Relaxed structures from a DFT study of interstitial Si at the Si core of the basal 90° Shockley partial in SiC (P63mc)

They can include metastable forms and reference structures, such as a clean host or a free molecule. Learned potentials proposed many of the starting structures, and made any amorphous part.

The defect in the dipole's cell (C448Si449, charge -2), relaxed in r2SCAN:
897
Lattice="19.5304 -20.1947 -1.4829 17.7455 20.1947 1.5496 0 0 12.3107" pbc="T T T"
C 7.018 -2.982 -0.083
Si 5.341 -2.256 -0.096
C 19.116 -17.97 -0.001
Si 20.908 -17.346 -0.013
C 20.99 -15.452 0.004
C 15.697 -15.423 0.02
Si 17.466 -14.803 0.016
Si 22.779 -14.828 0.005
C 17.503 -12.908 0.026
C 22.817 -12.924 0.026
Si 15.737 -12.278 0.028
Si 21.043 -12.287 0.026
Si 26.39 -12.316 0.044
C 10.429 -10.418 0.026
C 15.737 -10.397 0.038
C 21.052 -10.392 0.038
C 26.399 -10.402 0.048
Si 13.962 -9.783 0.037
Si 19.271 -9.761 0.04
Si 24.62 -9.747 0.042
C 8.649 -7.953 0.004
C 13.939 -7.903 0.05
C 24.615 -7.832 0.047
Si 10.42 -7.361 0.036
Si 26.402 -7.172 0.046
C 26.384 -5.253 0.048
Si 6.939 -4.856 -0.032
Si 26.216 -2.057 0.049
C 32.248 -0.264 0.04
C 25.789 -0.212 0.042
C 19.246 -7.865 0.052
C 29.985 -7.852 0.065
Si 15.694 -7.262 0.055
Si 21.019 -7.23 0.051
C 10.412 -5.511 0.059
C 15.64 -5.377 0.073
C 20.958 -5.341 0.06
C 31.833 -5.34 0.06
Si 12.138 -4.822 0.078
Si 17.387 -4.729 0.07
Si 22.729 -4.689 0.057
Si 28.195 -4.58 0.069
C 12.082 -2.937 0.121
C 17.266 -2.837 0.084
C 22.581 -2.799 0.074
C 33.79 -2.819 0.054
Si 15.475 -2.221 0.103
Si 20.77 -2.185 0.075
Si 32.027 -2.157 0.067
C 15.244 -0.336 0.128
C 20.542 -0.303 0.076
Si 18.751 0.322 0.087
C 28.185 -2.636 0.162
Si 10.32 -2.411 0.151
Si 13.422 0.276 0.183
C 9.896 -0.578 0.448
Si 28.86 0.549 0.36
C 8.311 -0.562 1.102
Si 7.894 -2.394 1.442
C 2.944 -0.32 1.433
Si 4.766 0.291 1.377
C 4.944 2.182 1.44
Si 6.781 2.766 1.442
Si 18.258 -17.333 1.544
C 23.662 -15.473 1.539
Si 20.115 -14.812 1.548
Si 7.768 -7.354 1.537
C 7.782 -5.497 1.521
C 4.449 -2.878 1.455
Si 2.727 -2.216 1.466
Si 36.702 0.332 1.541
Si 26.679 0.53 1.542
C 6.823 4.673 1.496
Si 10.435 10.427 1.548
C 15.807 12.304 1.539
C 21.103 12.282 1.536
Si 17.589 12.929 1.535
Si 22.874 12.884 1.535
Si 12.251 12.962 1.545
C 17.656 14.821 1.521
C 22.914 14.761 1.515
Si 19.444 15.45 1.511
Si 14.114 15.481 1.533
C 19.572 17.347 1.485
Si 17.828 17.994 1.498
C 18.338 -15.44 1.552
Si 14.837 -14.775 1.56
C 14.862 -12.89 1.567
C 20.155 -12.913 1.562
C 25.49 -12.948 1.576
Si 13.092 -12.274 1.567
Si 18.385 -12.284 1.566
Si 23.714 -12.294 1.568
C 13.089 -10.405 1.574
C 18.389 -10.394 1.577
C 23.726 -10.39 1.578
Si 11.313 -9.81 1.568
Si 16.613 -9.767 1.579
Si 21.943 -9.753 1.578
Si 27.293 -9.745 1.588
C 11.301 -7.947 1.576
C 16.585 -7.877 1.592
C 21.927 -7.85 1.587
C 27.3 -7.82 1.589
Si 13.052 -7.302 1.59
Si 18.349 -7.244 1.593
Si 23.708 -7.204 1.587
Si 29.09 -7.176 1.597
C 13.016 -5.427 1.613
C 18.288 -5.357 1.605
C 23.663 -5.308 1.592
C 29.11 -5.254 1.601
Si 9.544 -4.921 1.599
Si 14.749 -4.755 1.616
Si 20.047 -4.713 1.602
Si 30.942 -4.667 1.593
Si 25.45 -4.634 1.589
C 14.644 -2.862 1.641
C 19.913 -2.823 1.612
C 31.037 -2.771 1.597
C 25.344 -2.743 1.592
Si 18.113 -2.203 1.623
Si 34.707 -2.188 1.577
Si 23.481 -2.148 1.598
C 17.901 -0.318 1.63
C 23.194 -0.275 1.594
C 34.913 -0.292 1.555
Si 21.407 0.338 1.604
Si 31.464 0.374 1.621
C 10.508 2.081 1.643
C 15.928 2.2 1.628
C 21.237 2.231 1.596
C 31.604 2.274 1.579
C 26.428 2.396 1.578
Si 12.3 2.766 1.637
Si 17.692 2.836 1.61
Si 22.984 2.873 1.587
Si 33.367 2.879 1.568
Si 28.162 3.031 1.591
C 12.235 4.668 1.595
C 17.608 4.725 1.588
C 22.915 4.763 1.577
C 28.177 4.882 1.577
Si 8.628 5.285 1.559
Si 14.019 5.328 1.59
Si 19.375 5.364 1.581
Si 24.665 5.423 1.572
Si 29.948 5.449 1.576
C 8.637 7.214 1.553
C 13.993 7.234 1.571
C 19.336 7.258 1.568
C 24.64 7.3 1.568
C 29.955 7.322 1.578
Si 12.206 7.859 1.566
Si 17.558 7.877 1.567
Si 22.869 7.891 1.565
Si 28.178 7.914 1.571
C 12.212 9.767 1.552
C 17.552 9.768 1.554
C 22.857 9.766 1.556
Si 15.779 10.404 1.551
Si 21.091 10.394 1.551
Si 26.398 10.376 1.563
C 9.56 -3.091 1.662
Si 12.864 -2.263 1.669
Si 29.233 -2.044 1.659
C 12.571 -0.38 1.75
Si 16.095 0.307 1.656
C 29.729 -0.209 1.762
Si 10.703 0.182 1.885
Si 7.495 0.205 2.751
C 5.626 -0.362 2.887
Si 6.939 -4.856 3.046
C 7.017 -2.982 2.995
Si 5.341 -2.256 2.982
Si 2.087 0.32 2.983
C 7.687 2.102 2.97
C 2.252 2.212 3.002
Si 4.061 2.825 2.989
Si 5.933 5.332 3.037
Si 22.077 15.42 3.046
C 16.93 17.358 3.047
C 19.123 -17.969 3.079
Si 20.912 -17.345 3.066
C 20.992 -15.451 3.083
C 15.7 -15.42 3.097
Si 17.468 -14.801 3.094
Si 22.781 -14.827 3.082
C 17.504 -12.906 3.103
C 22.818 -12.921 3.102
Si 15.738 -12.277 3.107
Si 21.044 -12.286 3.103
Si 26.39 -12.314 3.122
C 10.429 -10.412 3.104
C 15.737 -10.396 3.116
C 21.053 -10.391 3.115
C 26.4 -10.398 3.124
Si 13.962 -9.781 3.116
Si 19.272 -9.76 3.118
Si 24.621 -9.743 3.12
C 8.648 -7.952 3.082
C 13.939 -7.902 3.128
C 19.248 -7.864 3.129
C 24.618 -7.828 3.126
C 29.983 -7.838 3.134
Si 10.42 -7.361 3.114
Si 15.693 -7.261 3.133
Si 21.022 -7.228 3.128
Si 26.405 -7.168 3.128
C 10.412 -5.511 3.137
C 20.963 -5.339 3.137
C 26.389 -5.251 3.13
C 31.834 -5.329 3.13
Si 17.386 -4.729 3.147
Si 22.737 -4.687 3.133
Si 28.195 -4.568 3.135
C 22.609 -2.797 3.136
C 33.778 -2.822 3.115
C 28.187 -2.604 3.148
Si 20.784 -2.186 3.143
Si 32.009 -2.15 3.124
Si 26.22 -2.054 3.129
C 20.558 -0.304 3.145
C 32.333 -0.27 3.126
C 25.84 -0.218 3.118
Si 34.089 0.345 3.107
Si 24.055 0.359 3.126
C 18.594 2.215 3.147
C 34.229 2.241 3.103
C 23.859 2.258 3.123
C 29.025 2.427 3.12
Si 9.544 2.69 3.136
Si 20.349 2.85 3.133
Si 30.775 2.946 3.114
Si 25.573 2.954 3.117
C 9.528 4.622 3.115
C 14.931 4.707 3.133
C 20.268 4.738 3.119
C 25.541 4.831 3.111
C 30.823 4.827 3.113
Si 11.32 5.293 3.126
Si 16.707 5.351 3.125
Si 22.028 5.38 3.113
Si 27.295 5.473 3.109
C 11.311 7.214 3.106
C 16.671 7.249 3.108
C 21.992 7.269 3.104
C 27.29 7.336 3.11
Si 9.531 7.862 3.093
Si 14.886 7.869 3.107
Si 20.219 7.882 3.104
Si 25.517 7.913 3.105
C 9.538 9.779 3.084
C 14.887 9.765 3.093
C 20.208 9.766 3.092
C 25.51 9.776 3.101
Si 13.11 10.409 3.09
Si 18.441 10.401 3.09
Si 23.738 10.385 3.093
C 13.138 12.315 3.082
C 18.463 12.296 3.075
C 23.74 12.259 3.079
Si 14.928 12.939 3.078
Si 20.238 12.916 3.072
C 14.995 14.831 3.069
C 20.298 14.805 3.053
Si 16.793 15.462 3.06
C 15.639 -5.378 3.15
Si 12.138 -4.822 3.156
C 12.082 -2.937 3.199
C 17.262 -2.838 3.16
Si 10.32 -2.411 3.229
Si 15.473 -2.221 3.18
C 15.242 -0.336 3.205
Si 18.758 0.321 3.16
Si 28.845 0.552 3.211
C 13.239 2.168 3.186
Si 15.013 2.816 3.164
Si 13.421 0.276 3.26
C 9.896 -0.578 3.526
C 8.311 -0.561 4.18
C 4.449 -2.878 4.535
Si 7.894 -2.394 4.52
Si 2.727 -2.215 4.546
C 2.943 -0.319 4.514
Si 4.765 0.291 4.457
C 4.944 2.182 4.519
Si 6.78 2.766 4.52
Si 18.258 -17.332 4.621
C 23.662 -15.473 4.617
C 18.338 -15.439 4.63
Si 14.836 -14.776 4.636
Si 20.115 -14.812 4.625
C 14.86 -12.891 4.644
C 20.155 -12.913 4.639
Si 13.091 -12.273 4.645
Si 18.385 -12.283 4.644
Si 23.714 -12.294 4.645
Si 11.312 -9.81 4.648
Si 7.768 -7.354 4.615
C 7.782 -5.497 4.599
Si 34.709 -2.189 4.644
Si 29.24 -2.03 4.639
C 34.934 -0.294 4.643
C 29.753 -0.197 4.641
Si 36.714 0.332 4.625
Si 31.485 0.38 4.647
C 31.611 2.281 4.648
Si 33.375 2.883 4.643
Si 28.162 3.043 4.638
C 6.822 4.673 4.573
C 28.175 4.895 4.645
Si 8.627 5.284 4.636
Si 24.658 5.434 4.643
Si 29.948 5.455 4.648
C 8.636 7.213 4.63
C 13.992 7.234 4.649
C 19.337 7.257 4.644
C 24.637 7.308 4.642
Si 12.205 7.86 4.643
Si 17.559 7.877 4.644
Si 22.867 7.894 4.641
Si 28.177 7.923 4.65
C 12.21 9.769 4.63
C 17.554 9.767 4.632
C 22.855 9.768 4.633
Si 10.433 10.433 4.622
Si 15.78 10.403 4.629
Si 21.09 10.395 4.629
Si 26.397 10.378 4.641
C 15.81 12.302 4.617
C 21.102 12.283 4.614
Si 17.591 12.928 4.613
Si 22.874 12.885 4.613
Si 12.252 12.968 4.617
C 17.659 14.819 4.599
C 22.913 14.762 4.593
Si 19.446 15.449 4.59
Si 14.118 15.479 4.606
C 19.578 17.346 4.564
Si 17.837 17.993 4.576
C 18.031 19.891 4.56
C 25.49 -12.948 4.653
C 13.088 -10.405 4.652
C 18.389 -10.394 4.654
C 23.726 -10.389 4.655
Si 16.612 -9.767 4.657
Si 21.943 -9.752 4.656
Si 27.294 -9.745 4.666
C 11.301 -7.947 4.655
C 16.585 -7.877 4.67
C 21.927 -7.85 4.665
C 27.301 -7.819 4.667
Si 13.052 -7.302 4.669
Si 18.349 -7.244 4.67
Si 23.709 -7.202 4.666
Si 29.091 -7.174 4.669
C 13.016 -5.427 4.691
C 18.287 -5.357 4.682
C 23.664 -5.306 4.671
C 29.111 -5.247 4.666
Si 9.544 -4.921 4.677
Si 14.749 -4.755 4.694
Si 20.047 -4.713 4.676
Si 30.944 -4.662 4.665
Si 25.451 -4.631 4.671
C 9.56 -3.091 4.74
C 14.644 -2.862 4.719
C 19.912 -2.823 4.678
C 31.04 -2.766 4.66
C 25.346 -2.737 4.67
Si 12.864 -2.263 4.747
Si 18.113 -2.203 4.694
Si 23.482 -2.147 4.671
C 17.901 -0.318 4.702
C 23.202 -0.274 4.667
Si 16.096 0.307 4.731
Si 21.41 0.338 4.677
Si 26.724 0.529 4.67
C 10.507 2.081 4.721
C 15.928 2.2 4.704
C 21.235 2.231 4.67
C 26.433 2.397 4.654
Si 12.3 2.766 4.714
Si 17.693 2.836 4.685
Si 22.98 2.873 4.657
C 12.235 4.668 4.673
C 17.609 4.725 4.665
C 22.912 4.763 4.65
Si 14.019 5.328 4.668
Si 19.376 5.364 4.656
C 29.955 7.328 4.654
C 12.571 -0.38 4.828
Si 10.703 0.182 4.963
Si 7.495 0.205 5.829
C 5.627 -0.362 5.965
Si 28.849 0.563 6.043
C 7.687 2.102 6.048
Si 20.907 -17.347 6.145
Si 6.939 -4.856 6.124
C 7.018 -2.982 6.073
C 28.201 -2.601 6.145
Si 5.341 -2.256 6.061
Si 2.085 0.32 6.066
C 2.251 2.212 6.083
Si 4.061 2.825 6.067
Si 5.933 5.332 6.114
C 14.996 14.831 6.144
C 20.298 14.805 6.133
Si 22.077 15.42 6.125
Si 16.794 15.461 6.136
C 16.931 17.357 6.118
C 19.114 -17.97 6.16
C 20.989 -15.452 6.161
C 15.698 -15.419 6.173
Si 17.466 -14.801 6.171
Si 22.779 -14.828 6.16
C 17.503 -12.907 6.181
C 22.817 -12.924 6.179
Si 15.736 -12.279 6.185
Si 21.043 -12.287 6.18
Si 26.39 -12.316 6.198
C 10.428 -10.417 6.184
C 15.736 -10.397 6.194
C 21.052 -10.392 6.192
C 26.4 -10.402 6.2
Si 13.962 -9.783 6.195
Si 19.271 -9.761 6.195
Si 24.621 -9.746 6.197
C 8.648 -7.954 6.16
C 13.939 -7.903 6.206
C 19.246 -7.865 6.206
C 29.988 -7.856 6.198
C 24.617 -7.83 6.204
Si 10.42 -7.361 6.193
Si 15.694 -7.262 6.211
Si 21.019 -7.23 6.205
Si 26.405 -7.169 6.208
C 10.412 -5.511 6.215
C 15.639 -5.378 6.228
C 20.957 -5.341 6.213
C 31.834 -5.331 6.201
C 26.388 -5.246 6.211
Si 12.138 -4.823 6.234
Si 17.387 -4.729 6.224
Si 22.728 -4.689 6.208
Si 28.201 -4.569 6.203
C 17.266 -2.837 6.236
C 22.579 -2.798 6.195
C 33.791 -2.822 6.18
Si 20.769 -2.185 6.211
Si 32.035 -2.15 6.181
Si 26.21 -2.05 6.213
C 20.545 -0.302 6.213
C 32.317 -0.264 6.187
C 25.81 -0.207 6.204
Si 18.752 0.322 6.233
Si 34.08 0.347 6.18
Si 24.026 0.37 6.207
C 18.59 2.216 6.223
C 34.23 2.242 6.179
C 23.846 2.267 6.198
C 29.009 2.431 6.163
Si 9.544 2.69 6.214
Si 15.014 2.815 6.241
Si 20.345 2.852 6.208
Si 30.769 2.947 6.179
Si 25.553 2.98 6.176
C 9.528 4.622 6.193
C 14.932 4.707 6.21
C 20.267 4.74 6.196
C 25.533 4.848 6.178
C 30.818 4.827 6.185
Si 11.32 5.293 6.204
Si 16.707 5.351 6.202
Si 22.027 5.383 6.188
Si 27.29 5.481 6.179
C 11.311 7.214 6.184
C 16.671 7.249 6.186
C 21.992 7.271 6.181
C 27.289 7.341 6.186
Si 9.531 7.861 6.169
Si 14.886 7.869 6.185
Si 20.219 7.882 6.181
Si 25.515 7.913 6.183
C 9.538 9.777 6.158
C 14.887 9.766 6.171
C 20.208 9.767 6.17
C 25.509 9.776 6.179
Si 13.11 10.41 6.166
Si 18.44 10.401 6.168
Si 23.737 10.385 6.171
C 13.139 12.317 6.156
C 18.463 12.296 6.155
C 23.74 12.259 6.156
Si 14.929 12.938 6.154
Si 20.238 12.916 6.15
C 12.082 -2.937 6.277
Si 10.32 -2.411 6.307
Si 15.475 -2.221 6.257
C 15.244 -0.336 6.282
Si 13.422 0.276 6.337
C 13.239 2.167 6.263
C 9.896 -0.578 6.603
C 8.312 -0.562 7.258
Si 4.766 0.291 7.535
C 4.448 -2.878 7.612
Si 7.894 -2.394 7.598
Si 2.725 -2.215 7.624
Si 29.361 -1.969 7.55
C 2.944 -0.32 7.593
C 29.719 -0.14 7.563
C 4.944 2.182 7.597
Si 6.781 2.766 7.598
C 19.573 17.347 7.643
C 18.027 19.891 7.648
Si 18.244 -17.336 7.701
C 23.661 -15.473 7.694
C 18.332 -15.442 7.707
Si 14.829 -14.782 7.714
Si 20.112 -14.814 7.703
C 14.858 -12.896 7.721
C 20.154 -12.915 7.717
C 25.49 -12.949 7.731
Si 13.088 -12.28 7.724
Si 18.384 -12.284 7.721
Si 23.713 -12.297 7.721
C 13.087 -10.41 7.731
C 18.389 -10.395 7.732
C 23.723 -10.396 7.73
Si 11.313 -9.812 7.725
Si 16.612 -9.768 7.735
Si 21.941 -9.756 7.733
Si 27.292 -9.753 7.742
C 11.302 -7.948 7.732
C 16.585 -7.877 7.747
C 21.921 -7.855 7.742
C 27.298 -7.834 7.742
Si 7.769 -7.355 7.693
Si 13.053 -7.302 7.746
Si 18.349 -7.244 7.748
Si 23.701 -7.211 7.744
Si 29.096 -7.204 7.73
C 7.782 -5.498 7.677
C 23.65 -5.316 7.747
C 29.123 -5.309 7.711
Si 30.939 -4.671 7.736
Si 25.431 -4.641 7.749
C 31.084 -2.771 7.706
C 25.255 -2.746 7.712
Si 34.69 -2.186 7.728
Si 23.427 -2.148 7.728
C 23.155 -0.268 7.739
C 34.897 -0.291 7.733
Si 21.381 0.341 7.75
Si 36.694 0.332 7.71
Si 31.457 0.408 7.696
C 21.225 2.235 7.747
C 31.611 2.29 7.712
C 26.385 2.446 7.718
Si 22.967 2.887 7.734
Si 33.372 2.886 7.717
Si 28.14 3.051 7.686
C 6.823 4.673 7.651
C 17.609 4.725 7.743
C 22.91 4.772 7.727
C 28.167 4.896 7.711
Si 8.628 5.285 7.714
Si 14.02 5.328 7.745
Si 19.376 5.364 7.734
Si 24.661 5.43 7.726
Si 29.943 5.45 7.724
C 8.637 7.214 7.708
C 13.994 7.233 7.726
C 19.338 7.258 7.722
C 24.64 7.304 7.723
C 29.954 7.323 7.731
Si 12.207 7.858 7.721
Si 17.559 7.877 7.722
Si 22.868 7.892 7.72
Si 28.177 7.915 7.731
C 12.213 9.765 7.706
C 17.553 9.768 7.71
C 22.856 9.767 7.711
Si 10.436 10.425 7.693
Si 15.779 10.404 7.708
Si 21.09 10.395 7.707
Si 26.397 10.376 7.719
C 15.807 12.304 7.696
C 21.103 12.282 7.692
Si 17.59 12.929 7.692
Si 22.874 12.884 7.692
Si 12.251 12.965 7.691
C 17.657 14.821 7.678
C 22.914 14.761 7.672
Si 19.444 15.45 7.668
Si 14.118 15.479 7.679
Si 17.829 17.994 7.656
C 13.017 -5.427 7.768
C 18.287 -5.357 7.76
Si 9.544 -4.922 7.755
Si 14.749 -4.755 7.771
Si 20.046 -4.713 7.755
C 9.56 -3.091 7.818
C 14.646 -2.862 7.797
C 19.916 -2.82 7.759
Si 12.865 -2.263 7.824
Si 18.114 -2.201 7.774
C 17.901 -0.316 7.78
Si 16.096 0.307 7.809
Si 26.537 0.579 7.754
C 10.508 2.081 7.799
C 15.928 2.2 7.782
Si 12.301 2.766 7.792
Si 17.692 2.836 7.763
C 12.236 4.668 7.75
C 12.572 -0.38 7.905
Si 10.704 0.182 8.041
Si 28.611 0.604 8.808
Si 7.495 0.205 8.907
C 5.628 -0.362 9.043
Si 5.341 -2.256 9.138
Si 2.082 0.319 9.142
C 7.688 2.102 9.126
Si 4.06 2.825 9.145
C 19.111 -17.971 9.234
Si 20.905 -17.348 9.221
C 20.988 -15.453 9.238
Si 17.462 -14.804 9.248
Si 22.778 -14.829 9.238
C 8.649 -7.955 9.237
Si 6.939 -4.856 9.202
C 7.018 -2.983 9.15
C 2.249 2.211 9.16
C 28.996 2.404 9.189
Si 30.752 2.931 9.241
Si 5.932 5.331 9.192
Si 9.532 7.861 9.247
C 9.54 9.778 9.236
C 14.886 9.766 9.249
C 20.208 9.767 9.248
Si 13.108 10.41 9.244
Si 18.44 10.401 9.246
Si 23.739 10.381 9.249
C 13.135 12.319 9.234
C 18.462 12.297 9.232
C 23.741 12.257 9.234
Si 14.925 12.942 9.233
Si 20.238 12.916 9.228
C 14.989 14.837 9.224
C 20.297 14.805 9.21
Si 22.076 15.42 9.203
Si 16.788 15.464 9.215
C 16.918 17.361 9.2
C 15.691 -15.422 9.252
C 17.502 -12.909 9.258
C 22.817 -12.924 9.257
Si 15.735 -12.281 9.262
Si 21.043 -12.288 9.258
Si 26.39 -12.317 9.277
C 10.429 -10.42 9.261
C 15.736 -10.399 9.271
C 21.052 -10.394 9.27
C 26.398 -10.404 9.279
Si 13.962 -9.784 9.271
Si 19.271 -9.761 9.273
Si 24.613 -9.757 9.275
C 13.94 -7.903 9.283
C 19.246 -7.866 9.284
C 24.6 -7.853 9.28
C 29.981 -7.845 9.287
Si 10.421 -7.362 9.27
Si 15.694 -7.262 9.289
Si 21.018 -7.231 9.283
Si 26.381 -7.204 9.282
C 10.412 -5.511 9.292
C 15.64 -5.377 9.306
C 20.957 -5.341 9.292
C 26.346 -5.315 9.281
C 31.825 -5.328 9.28
Si 12.138 -4.823 9.311
Si 17.387 -4.729 9.303
Si 22.727 -4.69 9.288
Si 28.185 -4.744 9.265
C 17.267 -2.836 9.315
C 22.589 -2.796 9.29
C 33.757 -2.808 9.269
Si 28.138 -2.472 9.317
Si 15.475 -2.221 9.335
Si 20.771 -2.183 9.299
Si 31.976 -2.148 9.288
Si 25.951 -1.974 9.275
C 20.54 -0.299 9.299
C 32.201 -0.252 9.287
C 25.675 -0.135 9.278
Si 18.749 0.323 9.315
Si 34.019 0.347 9.271
Si 23.943 0.412 9.287
C 13.24 2.167 9.341
C 18.589 2.216 9.303
C 34.207 2.24 9.26
C 23.818 2.294 9.28
Si 9.545 2.69 9.291
Si 15.014 2.815 9.319
Si 20.344 2.852 9.289
Si 25.547 2.971 9.277
C 9.529 4.622 9.27
C 14.932 4.707 9.288
C 20.267 4.74 9.275
C 25.534 4.839 9.27
C 30.81 4.813 9.26
Si 11.32 5.293 9.281
Si 16.708 5.351 9.28
Si 22.027 5.383 9.27
Si 27.299 5.449 9.271
C 11.312 7.213 9.261
C 16.671 7.249 9.264
C 21.992 7.271 9.261
C 27.294 7.32 9.271
Si 14.886 7.869 9.263
Si 20.219 7.882 9.259
Si 25.52 7.905 9.264
C 25.512 9.77 9.258
C 12.082 -2.937 9.354
Si 10.321 -2.411 9.384
C 15.244 -0.336 9.36
Si 13.422 0.276 9.415
C 9.897 -0.578 9.681
C 8.312 -0.562 10.335
C 28.252 -0.045 10.435
Si 4.766 0.291 10.611
C 4.448 -2.878 10.689
Si 7.894 -2.394 10.675
Si 2.725 -2.216 10.7
C 2.944 -0.32 10.667
C 4.944 2.182 10.674
Si 6.781 2.766 10.675
C 6.823 4.673 10.729
C 22.914 14.761 10.749
Si 19.443 15.45 10.745
C 19.57 17.347 10.72
Si 17.826 17.994 10.733
C 18.023 19.89 10.722
Si 18.245 -17.336 10.775
C 23.661 -15.473 10.772
C 18.333 -15.442 10.784
Si 14.831 -14.782 10.794
Si 20.112 -14.814 10.78
C 14.858 -12.895 10.8
C 20.154 -12.914 10.795
C 25.49 -12.949 10.809
Si 13.089 -12.281 10.799
Si 18.384 -12.285 10.799
Si 23.713 -12.297 10.802
C 13.088 -10.41 10.806
C 18.389 -10.395 10.81
C 23.723 -10.396 10.813
Si 11.313 -9.812 10.802
Si 16.613 -9.767 10.812
Si 21.941 -9.756 10.812
Si 27.292 -9.752 10.822
C 11.302 -7.948 10.809
C 16.585 -7.877 10.825
C 21.922 -7.854 10.821
C 27.297 -7.833 10.822
Si 7.769 -7.355 10.77
Si 13.053 -7.302 10.823
Si 18.349 -7.244 10.826
Si 23.702 -7.211 10.82
Si 29.093 -7.196 10.838
C 7.782 -5.498 10.754
C 13.017 -5.427 10.846
C 18.287 -5.357 10.838
C 23.652 -5.315 10.826
C 29.116 -5.292 10.847
Si 9.544 -4.921 10.832
Si 14.749 -4.755 10.849
Si 20.047 -4.713 10.834
Si 30.947 -4.68 10.832
Si 25.435 -4.64 10.818
C 19.916 -2.82 10.842
Si 34.687 -2.187 10.806
Si 23.429 -2.147 10.849
C 23.15 -0.27 10.835
C 34.89 -0.293 10.796
Si 21.378 0.341 10.843
Si 36.689 0.331 10.779
Si 31.343 0.413 10.842
Si 26.575 0.477 10.804
C 21.224 2.235 10.832
C 31.572 2.294 10.801
C 26.403 2.363 10.805
Si 17.692 2.836 10.843
Si 22.967 2.888 10.825
Si 28.162 2.925 10.791
Si 33.35 2.882 10.798
C 12.236 4.668 10.828
C 17.609 4.725 10.821
C 22.909 4.772 10.813
C 28.179 4.819 10.801
Si 8.628 5.285 10.792
Si 14.02 5.328 10.823
Si 19.376 5.364 10.814
Si 24.661 5.428 10.809
Si 29.939 5.427 10.804
C 8.637 7.213 10.786
C 13.993 7.234 10.804
C 19.337 7.258 10.801
C 24.639 7.302 10.803
C 29.951 7.308 10.81
Si 12.206 7.859 10.798
Si 17.559 7.877 10.8
Si 22.868 7.891 10.799
Si 28.179 7.912 10.807
C 12.211 9.768 10.784
C 17.552 9.768 10.787
C 22.856 9.766 10.789
Si 10.434 10.429 10.777
Si 15.779 10.405 10.785
Si 21.091 10.394 10.785
Si 26.399 10.374 10.797
C 15.806 12.305 10.773
C 21.103 12.282 10.77
Si 17.589 12.93 10.769
Si 22.875 12.883 10.769
Si 12.247 12.968 10.771
C 17.655 14.822 10.755
Si 14.106 15.488 10.761
C 9.56 -3.091 10.895
C 14.646 -2.862 10.874
C 31.111 -2.802 10.871
C 25.262 -2.74 10.852
Si 12.865 -2.263 10.902
Si 18.114 -2.201 10.854
C 17.9 -0.316 10.862
Si 16.096 0.307 10.888
C 10.508 2.081 10.876
C 15.928 2.2 10.861
Si 12.301 2.766 10.869
C 12.572 -0.38 10.983
Si 29.365 -2.034 11.082
Si 10.704 0.182 11.118
C 29.588 -0.212 11.165
Si 7.495 0.205 11.984
C 5.627 -0.362 12.119
Si 2.083 0.319 12.216
C 7.688 2.102 12.203
C 2.25 2.212 12.235
Si 4.06 2.825 12.222
Si 34.038 0.345 12.336
C 34.21 2.239 12.333
Si 25.571 2.955 12.345
C 9.528 4.622 12.348
C 25.541 4.828 12.345
C 30.813 4.816 12.349
Si 5.932 5.331 12.27
Si 27.304 5.444 12.336
C 11.312 7.214 12.339
C 16.67 7.249 12.341
C 21.991 7.27 12.34
C 27.295 7.316 12.341
Si 9.532 7.861 12.325
Si 14.886 7.869 12.34
Si 20.219 7.882 12.338
Si 25.521 7.904 12.34
C 9.539 9.778 12.316
C 14.885 9.767 12.326
C 20.208 9.767 12.326
C 25.512 9.77 12.335
Si 13.108 10.411 12.322
Si 18.44 10.401 12.323
Si 23.74 10.381 12.327
C 13.134 12.319 12.313
C 18.462 12.297 12.309
C 23.742 12.256 12.312
Si 14.924 12.943 12.31
Si 20.238 12.916 12.305
C 14.987 14.838 12.3
C 20.297 14.805 12.287
Si 22.076 15.42 12.279
Si 16.787 15.464 12.292
C 16.916 17.361 12.276
Si 24.018 0.371 12.361
C 13.239 2.167 12.419
C 18.59 2.216 12.383
C 23.85 2.267 12.355
C 29.003 2.393 12.378
Si 9.545 2.69 12.369
Si 15.014 2.815 12.397
Si 20.345 2.852 12.371
Si 30.759 2.936 12.355
C 14.932 4.707 12.366
C 20.267 4.74 12.355
Si 11.32 5.293 12.359
Si 16.707 5.351 12.358
Si 22.026 5.383 12.351
C 18.025 19.89 13.792
